Calculated properties

r²SCAN+rVV10 predicts that hexagonal La₃Se₅ (space group #193) has a computed band gap of 0.00 eV.
DFT-HSE06 gives monoclinic Na₂MnPuSe₄ (space group #10) a computed band gap of 0.35 eV.
DFT-HSE06 gives orthorhombic KBa₂Br₅ (space group #71) a computed band gap of 4.68 eV.
DFT-r2SCAN gives orthorhombic Hf₂Ni₅Ir (space group #55) a computed band gap of 0.00 eV.